rSCAN predicts that Bi substituting for Sn (site 2 of 2) in Sn2CdBeAs4 in I-4, tetragonal (1 in 8) (remark: doubtful: it includes the strain energy of another functional's geometry) has a substitution energy E_sub of 1.31 eV.

DFT-PBEsol predicts that a (100) slab of SnCa2S4 in Pbam, orthorhombic (10.6 Å film) has a γ_surf of 0.89 J/m².